Relaxed structures from a DFT study of interstitial Ag at the Te core of the Frank partial of interstitial type in CdTe (F-43m)

They can include metastable forms and reference structures, such as a clean host or a free molecule. Learned potentials proposed many of the starting structures, and made any amorphous part.

The defect in the dipole's cell (AgCd312Te312, charge -1), relaxed in r2SCAN:
625
Lattice="24.1519 -24.6526 0.0031 23.9229 24.6526 -0.1369 0 0 18.5481" pbc="T T T"
Cd 41.643 2.273 -0.076
Te 33.547 3.314 -0.067
Cd 35.855 5.054 -0.066
Te 28.048 7.082 -0.085
Cd 22.59 8.009 -0.069
Te 22.67 10.861 -0.091
Cd 17.407 12.189 -0.065
Cd 25.436 -22.226 0.011
Cd 27.932 -18.439 0
Te 27.93 -15.617 -0.013
Cd 30.63 -14.785 0.011
Cd 22.636 -14.657 -0.017
Te 30.629 -11.962 -0.017
Te 22.63 -11.823 -0.022
Cd 33.399 -11.364 -0.029
Cd 25.303 -10.854 -0.02
Te 33.352 -8.505 -0.029
Te 25.333 -8.012 -0.025
Cd 36.129 -7.954 -0.014
Cd 19.922 -7.153 -0.028
Cd 28.039 -7.118 -0.023
Te 12.228 -5.356 -0.009
Te 36.076 -5.074 0.027
Te 19.942 -4.295 -0.034
Te 28.096 -4.267 -0.023
Cd 14.556 -3.558 0.039
Cd 30.838 -3.436 -0.019
Cd 22.619 -3.311 -0.031
Te 22.62 -0.453 -0.049
Te 30.858 -0.549 0.01
Cd 33.584 0.349 -0.012
Cd 25.338 0.455 -0.029
Te 3.909 1.43 0.026
Te 25.314 3.308 -0.043
Te 17.019 3.352 0.033
Cd 28.036 4.225 -0.049
Cd 19.742 4.258 -0.019
Te 9.052 5.253 -0.042
Te 19.869 7.142 -0.05
Te 11.851 8.575 0.006
Cd 14.687 8.771 0
Te 14.631 11.648 -0.033
Cd 16.91 0.346 0.063
Cd 11.804 5.828 0.374
Cd 37.72 1.989 1.051
Cd 40.483 -1.378 2.016
Te 43.102 -2.344 2.119
Cd 7.899 -1.241 2.083
Te 8.096 1.559 2.099
Cd 15.95 -7.579 2.247
Te 40.228 -5.808 2.187
Cd 42.98 -5.15 2.172
Te 16.035 -4.73 2.193
Te 40.311 1.405 2.219
Cd 5.404 2.385 2.233
Cd 45.53 2.395 2.162
Cd 32.14 4.273 2.247
Te 37.393 4.513 2.233
Cd 39.951 5.769 2.152
Te 23.969 7.078 2.249
Te 32.106 7.174 2.208
Cd 26.672 8.008 2.235
Cd 34.562 8.673 2.156
Te 26.721 10.855 2.211
Te 34.687 11.515 2.173
Cd 21.378 11.872 2.232
Cd 29.387 11.866 2.194
Te 21.409 14.708 2.203
Te 29.42 14.713 2.179
Cd 24.101 15.606 2.192
Cd 32.007 15.895 2.171
Cd 16.076 16.028 2.222
Te 24.101 18.436 2.169
Cd 26.755 19.425 2.18
Cd 24.12 23.235 2.154
Te 24.241 -23.246 2.338
Te 21.395 -19.441 2.303
Cd 24.023 -18.426 2.309
Te 16.005 -16.066 2.305
Te 31.934 -15.783 2.309
Te 23.965 -15.597 2.302
Cd 18.598 -14.888 2.295
Cd 26.63 -14.646 2.307
Te 34.681 -12.367 2.314
Te 18.637 -12.052 2.287
Cd 13.29 -11.776 2.311
Te 26.631 -11.812 2.3
Cd 29.337 -10.951 2.303
Cd 21.254 -10.921 2.292
Te 37.418 -9.047 2.3
Te 13.43 -8.943 2.319
Te 21.296 -8.073 2.29
Te 29.36 -8.11 2.296
Cd 32.111 -7.368 2.285
Cd 23.968 -7.08 2.292
Te 8.119 -5.944 2.292
Cd 10.701 -4.787 2.272
Te 32.138 -4.498 2.3
Te 24.013 -4.231 2.286
Cd 18.554 -3.377 2.299
Cd 26.723 -3.322 2.294
Te 2.829 -2.395 2.321
Te 10.639 -1.991 2.252
Te 34.899 -0.88 2.349
Te 18.555 -0.496 2.27
Te 26.75 -0.467 2.29
Cd 29.475 0.427 2.324
Cd 21.238 0.481 2.27
Te 21.177 3.342 2.292
Te 29.443 3.293 2.27
Te 12.887 4.153 2.267
Cd 23.908 4.226 2.279
Cd 15.65 4.604 2.281
Te 5.074 5.204 2.287
Cd 7.745 6.044 2.327
Te 15.855 7.535 2.297
Cd 18.598 8.233 2.271
Te 18.65 11.092 2.252
Cd 13.332 12.738 2.286
Cd 34.921 -3.821 2.362
Cd 10.549 9.451 2.386
Cd 13.118 -0.383 2.481
Cd 37.066 0.027 4.022
Te 39.038 -2.053 4.344
Cd 44.38 -1.417 4.446
Cd 38.904 -4.84 4.508
Te 6.826 -2.2 4.518
Te 44.269 1.391 4.462
Te 41.383 5.08 4.479
Te 35.962 7.905 4.475
Cd 30.727 8.099 4.53
Cd 38.49 9.266 4.492
Te 22.689 10.871 4.548
Te 30.762 10.969 4.515
Cd 25.38 11.804 4.532
Cd 33.297 12.302 4.499
Te 25.427 14.646 4.509
Te 17.369 15.005 4.541
Cd 20.114 15.707 4.52
Cd 28.088 15.653 4.502
Te 20.121 18.525 4.488
Te 28.106 18.488 4.483
Cd 22.805 19.415 4.487
Te 22.852 22.242 4.465
Cd 25.615 -22.246 4.6
Te 25.324 -19.42 4.611
Cd 20.072 -18.516 4.619
Cd 27.972 -18.467 4.618
Te 19.996 -15.701 4.615
Te 27.936 -15.638 4.614
Cd 30.634 -14.802 4.619
Cd 22.63 -14.652 4.616
Te 14.694 -12.546 4.626
Te 30.628 -11.973 4.616
Te 22.622 -11.817 4.615
Cd 33.383 -11.314 4.621
Cd 17.243 -11.237 4.61
Cd 25.296 -10.85 4.613
Te 9.497 -9.517 4.629
Te 33.347 -8.471 4.614
Te 17.329 -8.389 4.594
Cd 12.034 -8.181 4.647
Te 25.331 -8.008 4.613
Cd 36.131 -7.949 4.625
Cd 19.917 -7.172 4.61
Cd 28.038 -7.115 4.613
Cd 6.784 -5.006 4.599
Te 19.963 -4.309 4.602
Te 28.094 -4.263 4.616
Cd 14.704 -4.102 4.585
Cd 30.838 -3.439 4.62
Cd 22.637 -3.304 4.606
Cd 4.153 -1.369 4.613
Te 14.907 -1.256 4.551
Te 30.856 -0.55 4.65
Te 22.649 -0.448 4.591
Cd 33.583 0.347 4.628
Cd 17.213 0.475 4.605
Cd 25.362 0.458 4.611
Te 11.894 1.263 4.563
Te 4.117 1.457 4.588
Cd 9.263 2.328 4.587
Cd 41.619 2.279 4.558
Te 25.33 3.312 4.592
Te 33.544 3.312 4.573
Te 16.99 3.397 4.602
Cd 28.048 4.23 4.589
Cd 19.724 4.269 4.598
Cd 35.853 5.048 4.574
Te 9.113 5.129 4.594
Cd 11.983 5.4 4.635
Te 28.051 7.085 4.555
Te 19.887 7.151 4.584
Cd 22.606 8.018 4.57
Te 11.853 8.286 4.62
Cd 14.639 8.752 4.604
Te 14.599 11.624 4.603
Cd 17.378 12.171 4.566
Te 12.129 -5.355 4.655
Te 36.077 -5.068 4.666
Cd 10.324 -1.196 4.88
Cd 37.712 1.988 5.705
Cd 13.07 -0.496 6.562
Cd 40.478 -1.378 6.661
Te 40.226 -5.812 6.825
Cd 42.978 -5.152 6.81
Te 43.096 -2.346 6.762
Ag 8.113 -1.311 6.773
Cd 45.549 2.393 6.752
Cd 39.952 5.772 6.794
Cd 34.564 8.668 6.8
Te 34.689 11.511 6.819
Cd 29.397 11.89 6.832
Te 21.413 14.71 6.838
Te 29.447 14.739 6.818
Cd 24.106 15.609 6.826
Cd 32.022 15.974 6.796
Te 24.114 18.439 6.801
Cd 26.769 19.433 6.792
Cd 24.151 23.236 6.764
Te 24.262 -23.244 6.875
Te 21.396 -19.443 6.93
Cd 24.024 -18.43 6.916
Te 31.939 -15.801 6.919
Te 23.964 -15.6 6.928
Cd 18.597 -14.888 6.934
Cd 26.628 -14.646 6.92
Te 34.682 -12.388 6.919
Te 18.635 -12.052 6.936
Cd 13.295 -11.792 6.948
Te 26.628 -11.812 6.929
Cd 29.333 -10.95 6.926
Cd 21.253 -10.92 6.935
Te 37.415 -9.054 6.938
Te 21.294 -8.071 6.933
Te 29.357 -8.11 6.932
Cd 32.107 -7.366 6.94
Cd 23.967 -7.078 6.931
Te 8.156 -5.863 6.924
Te 16.083 -4.774 6.949
Te 32.134 -4.497 6.944
Te 24.013 -4.227 6.932
Cd 18.591 -3.379 6.92
Cd 26.723 -3.319 6.936
Te 2.863 -2.388 6.91
Te 18.617 -0.494 6.914
Te 26.748 -0.464 6.942
Cd 21.294 0.49 6.923
Te 40.309 1.405 6.861
Cd 5.415 2.379 6.941
Te 21.194 3.349 6.903
Te 29.443 3.294 6.912
Cd 23.924 4.237 6.907
Cd 32.141 4.273 6.89
Te 37.392 4.517 6.874
Cd 15.649 4.599 6.901
Te 5.091 5.201 6.93
Cd 7.772 6.021 6.886
Te 23.977 7.088 6.892
Te 32.106 7.174 6.851
Te 15.858 7.527 6.908
Cd 26.68 8.02 6.874
Cd 18.601 8.233 6.894
Cd 10.557 9.424 6.871
Te 26.731 10.868 6.852
Te 18.65 11.092 6.882
Cd 21.378 11.874 6.862
Cd 13.33 12.731 6.926
Cd 16.073 16.024 6.858
Te 16.003 -16.064 6.952
Te 13.44 -8.958 6.961
Cd 15.973 -7.623 6.957
Cd 10.731 -4.644 7.005
Cd 34.918 -3.823 7.002
Te 34.893 -0.881 6.991
Cd 29.475 0.428 6.966
Te 8.06 1.465 6.986
Te 12.899 4.111 6.976
Te 10.764 -1.89 7.552
Cd 37.058 0.029 8.662
Te 14.714 -0.924 8.906
Cd 11.879 5.741 8.941
Te 39.025 -2.059 8.982
Cd 38.9 -4.847 9.145
Te 6.802 -2.249 9.072
Cd 44.401 -1.418 9.074
Te 44.302 1.392 9.07
Te 41.393 5.075 9.112
Te 35.965 7.906 9.119
Cd 38.488 9.278 9.139
Cd 33.294 12.327 9.133
Te 25.42 14.641 9.148
Cd 28.083 15.642 9.136
Te 20.132 18.53 9.124
Te 28.082 18.474 9.116
Cd 22.817 19.422 9.116
Te 22.878 22.25 9.082
Cd 25.476 -22.239 9.204
Te 25.296 -19.411 9.238
Cd 20.079 -18.512 9.249
Cd 27.938 -18.442 9.216
Te 27.93 -15.62 9.238
Cd 30.632 -14.793 9.21
Cd 22.634 -14.656 9.246
Te 30.627 -11.969 9.241
Cd 25.297 -10.851 9.246
Te 33.349 -8.509 9.25
Cd 28.035 -7.116 9.249
Cd 6.756 -5.036 9.249
Cd 14.635 -3.821 9.182
Cd 4.149 -1.414 9.243
Cd 17.219 0.468 9.212
Te 3.948 1.412 9.165
Cd 41.651 2.276 9.18
Te 25.32 3.314 9.234
Te 33.546 3.313 9.214
Te 17.059 3.391 9.188
Cd 28.041 4.231 9.228
Cd 19.795 4.281 9.223
Cd 35.856 5.049 9.218
Te 28.051 7.088 9.194
Te 19.879 7.158 9.221
Cd 22.602 8.023 9.21
Cd 30.727 8.106 9.169
Te 11.856 8.508 9.239
Cd 14.685 8.756 9.206
Te 22.679 10.873 9.186
Te 30.765 10.978 9.152
Te 14.626 11.631 9.24
Cd 25.374 11.8 9.171
Cd 17.402 12.181 9.199
Te 17.377 15.012 9.178
Cd 20.123 15.712 9.157
Te 19.997 -15.697 9.255
Te 14.684 -12.534 9.282
Te 22.625 -11.82 9.252
Cd 33.397 -11.367 9.251
Cd 17.247 -11.261 9.272
Te 9.494 -9.49 9.256
Te 17.355 -8.414 9.284
Cd 12.054 -8.207 9.294
Te 25.328 -8.008 9.251
Cd 36.126 -7.959 9.262
Cd 19.928 -7.161 9.258
Te 12.208 -5.375 9.309
Te 36.073 -5.079 9.303
Te 19.959 -4.298 9.256
Te 28.092 -4.263 9.257
Cd 30.834 -3.435 9.26
Cd 22.636 -3.305 9.255
Te 30.853 -0.547 9.293
Te 22.638 -0.447 9.266
Cd 33.579 0.348 9.27
Cd 25.355 0.461 9.264
Te 9.09 5.246 9.264
Cd 9.113 2.477 9.374
Cd 37.732 1.983 10.342
Te 11.788 2.039 10.986
Cd 40.48 -1.378 11.285
Cd 13.416 -0.424 11.283
Cd 42.976 -5.153 11.442
Te 43.099 -2.346 11.383
Cd 7.958 -1.35 11.427
Cd 45.519 2.389 11.396
Te 12.983 4.524 11.412
Cd 39.961 5.766 11.427
Cd 34.563 8.686 11.436
Cd 32.035 15.979 11.441
Te 24.103 18.431 11.439
Cd 26.76 19.418 11.433
Cd 24.141 23.235 11.404
Te 24.23 -23.246 11.529
Te 40.225 -5.818 11.46
Te 16 -4.654 11.532
Te 7.694 1.447 11.548
Te 40.334 1.406 11.484
Cd 5.061 2.422 11.524
Te 29.441 3.295 11.549
Cd 32.139 4.278 11.526
Cd 15.92 4.534 11.534
Te 37.401 4.512 11.512
Cd 7.688 6.124 11.537
Te 23.967 7.079 11.529
Te 32.108 7.18 11.487
Cd 26.672 8.017 11.512
Cd 18.567 8.199 11.537
Te 26.73 10.866 11.488
Te 18.622 11.058 11.523
Te 34.688 11.531 11.452
Cd 21.355 11.853 11.504
Cd 29.396 11.895 11.47
Te 21.399 14.692 11.478
Te 29.453 14.747 11.453
Cd 24.091 15.599 11.464
Cd 16.069 16.017 11.495
Te 21.39 -19.447 11.565
Te 29.178 -19.413 11.554
Cd 24.015 -18.427 11.556
Te 16.014 -16.07 11.585
Te 31.903 -15.73 11.563
Te 23.963 -15.598 11.563
Cd 18.605 -14.885 11.582
Cd 26.626 -14.642 11.553
Te 34.683 -12.417 11.577
Te 18.643 -12.049 11.598
Cd 13.291 -11.756 11.606
Te 26.63 -11.81 11.563
Cd 29.336 -10.951 11.558
Cd 21.26 -10.918 11.574
Te 37.412 -9.068 11.574
Te 13.434 -8.918 11.634
Te 21.297 -8.069 11.581
Te 29.36 -8.111 11.564
Cd 15.938 -7.515 11.562
Cd 32.111 -7.371 11.562
Cd 23.97 -7.08 11.574
Te 8.187 -5.846 11.554
Cd 10.759 -4.583 11.591
Te 32.137 -4.501 11.576
Te 24.009 -4.229 11.579
Cd 34.919 -3.824 11.637
Cd 18.558 -3.378 11.569
Cd 26.72 -3.322 11.577
Te 2.852 -2.4 11.551
Te 10.791 -1.731 11.618
Te 34.899 -0.883 11.627
Te 18.506 -0.489 11.581
Te 26.741 -0.467 11.589
Cd 29.468 0.429 11.608
Cd 21.211 0.475 11.574
Te 21.17 3.339 11.562
Cd 23.908 4.226 11.553
Te 15.798 7.466 11.553
Cd 10.54 9.389 11.61
Cd 13.326 12.718 11.557
Cd 37.064 0.024 13.303
Te 39.042 -2.053 13.617
Cd 44.377 -1.415 13.705
Te 44.296 1.394 13.727
Te 35.969 7.909 13.748
Te 22.85 22.242 13.708
Cd 38.906 -4.84 13.78
Te 6.784 -2.278 13.825
Te 14.498 -0.947 13.812
Cd 41.643 2.274 13.824
Te 33.549 3.314 13.847
Cd 35.859 5.052 13.849
Te 41.391 5.073 13.752
Te 28.049 7.085 13.829
Cd 22.584 8.007 13.844
Cd 30.723 8.109 13.803
Cd 38.498 9.272 13.768
Te 22.672 10.859 13.821
Te 30.766 10.982 13.787
Cd 25.367 11.792 13.805
Cd 17.355 12.141 13.84
Cd 33.295 12.337 13.768
Te 25.416 14.634 13.782
Te 17.353 14.977 13.813
Cd 28.08 15.633 13.771
Cd 20.097 15.693 13.792
Te 20.113 18.514 13.759
Te 28.083 18.469 13.754
Cd 22.796 19.412 13.752
Cd 25.41 -22.24 13.875
Te 25.279 -19.41 13.883
Cd 20.079 -18.523 13.889
Cd 27.917 -18.435 13.88
Te 20.011 -15.71 13.891
Te 27.909 -15.613 13.883
Cd 30.598 -14.768 13.879
Cd 22.643 -14.655 13.887
Te 14.707 -12.538 13.906
Te 30.625 -11.947 13.883
Te 22.634 -11.822 13.889
Cd 33.394 -11.338 13.882
Cd 17.236 -11.182 13.902
Cd 25.306 -10.856 13.887
Te 9.503 -9.474 13.898
Te 33.352 -8.489 13.883
Te 17.306 -8.329 13.909
Cd 12.018 -8.079 13.931
Te 25.339 -8.014 13.887
Cd 36.131 -7.955 13.897
Cd 19.909 -7.153 13.893
Cd 28.045 -7.121 13.887
Cd 6.778 -5.099 13.885
Te 36.079 -5.075 13.938
Te 19.93 -4.29 13.9
Te 28.097 -4.269 13.892
Cd 14.629 -3.792 13.858
Cd 30.839 -3.44 13.894
Cd 22.612 -3.306 13.892
Cd 4.111 -1.401 13.875
Te 30.857 -0.551 13.925
Te 22.593 -0.448 13.904
Cd 33.581 0.349 13.901
Cd 17.057 0.38 13.911
Cd 25.319 0.453 13.899
Te 3.885 1.418 13.871
Cd 8.805 2.321 13.936
Te 25.313 3.307 13.873
Te 16.994 3.353 13.911
Cd 28.036 4.227 13.865
Cd 19.751 4.256 13.886
Te 8.886 5.139 13.878
Cd 11.681 5.352 13.905
Te 19.855 7.137 13.861
Te 11.812 8.237 13.888
Cd 14.608 8.702 13.88
Te 14.577 11.572 13.876
Te 12.118 -5.24 13.969
Te 11.598 1.885 14.087
Cd 11.461 -0.982 14.229
Cd 37.733 1.984 14.98
Cd 40.488 -1.378 15.929
Te 43.108 -2.344 16.03
Cd 24.096 23.238 16.028
Te 40.227 -5.815 16.096
Cd 42.978 -5.151 16.081
Te 40.332 1.406 16.13
Cd 45.51 2.39 16.058
Te 37.4 4.514 16.146
Cd 39.961 5.767 16.068
Te 32.108 7.178 16.119
Cd 26.666 8.009 16.146
Cd 34.563 8.682 16.065
Te 26.725 10.859 16.122
Te 34.692 11.527 16.079
Cd 21.358 11.855 16.138
Cd 29.391 11.886 16.106
Te 21.395 14.692 16.109
Te 29.445 14.737 16.092
Cd 24.086 15.595 16.096
Cd 16.071 16.02 16.13
Cd 32.028 15.961 16.084
Te 24.089 18.427 16.072
Cd 26.746 19.407 16.068
Te 24.222 -23.243 16.221
Te 21.385 -19.446 16.212
Te 29.182 -19.397 16.21
Cd 24.009 -18.424 16.206
Te 16.013 -16.069 16.222
Te 31.901 -15.715 16.203
Te 23.965 -15.596 16.21
Cd 18.605 -14.889 16.202
Cd 26.628 -14.644 16.216
Te 34.684 -12.407 16.189
Te 18.648 -12.054 16.196
Cd 13.294 -11.755 16.207
Te 26.632 -11.811 16.209
Cd 29.337 -10.952 16.211
Cd 21.263 -10.919 16.207
Te 37.414 -9.062 16.208
Te 13.447 -8.917 16.208
Te 21.299 -8.071 16.203
Te 29.362 -8.111 16.208
Cd 15.918 -7.434 16.228
Cd 32.113 -7.372 16.206
Cd 23.972 -7.083 16.203
Te 8.178 -5.866 16.213
Te 32.138 -4.502 16.213
Te 24.011 -4.233 16.202
Cd 18.516 -3.366 16.211
Cd 26.721 -3.325 16.208
Te 2.801 -2.41 16.163
Cd 8.054 -1.402 16.177
Te 26.744 -0.47 16.207
Cd 29.47 0.428 16.236
Cd 21.146 0.461 16.212
Cd 5.038 2.445 16.218
Te 21.158 3.329 16.204
Te 29.441 3.293 16.183
Cd 23.895 4.217 16.188
Cd 32.139 4.276 16.159
Cd 7.697 6.142 16.216
Te 23.961 7.071 16.161
Te 15.809 7.495 16.206
Cd 18.577 8.209 16.186
Cd 10.537 9.398 16.163
Te 18.626 11.066 16.159
Cd 13.329 12.723 16.201
Te 15.933 -4.577 16.254
Cd 10.698 -4.489 16.321
Cd 34.92 -3.826 16.272
Te 34.896 -0.886 16.259
Te 18.436 -0.485 16.26
Te 7.634 1.401 16.256
Cd 15.861 4.557 16.282
Te 12.939 4.662 16.453
Te 10.75 -1.706 16.756
Te 11.988 2.095 16.987
Cd 37.064 0.024 17.924
Cd 9.322 2.493 18.202
Te 39.037 -2.055 18.253
Cd 38.903 -4.843 18.416
Te 6.614 -2.329 18.422
Cd 44.394 -1.417 18.354
Te 44.296 1.392 18.388
Te 41.392 5.072 18.393
Te 35.964 7.91 18.382
Cd 30.723 8.099 18.437
Cd 38.488 9.281 18.399
Te 30.763 10.971 18.422
Cd 25.364 11.786 18.439
Cd 33.297 12.313 18.4
Te 25.401 14.626 18.416
Cd 28.063 15.618 18.406
Cd 20.125 15.715 18.431
Te 28.039 18.449 18.396
Te 20.128 18.533 18.398
Cd 22.812 19.423 18.396
Te 22.871 22.251 18.37
Te 25.287 -19.4 18.528
Cd 20.078 -18.515 18.535
Te 20.001 -15.701 18.526
Te 14.685 -12.53 18.531
Cd 17.241 -11.241 18.509
Te 9.502 -9.505 18.533
Te 17.345 -8.394 18.483
Cd 12.049 -8.18 18.533
Cd 6.735 -5.138 18.524
Cd 3.98 -1.386 18.506
Te 14.321 -0.742 18.508
Te 17.379 15.019 18.451
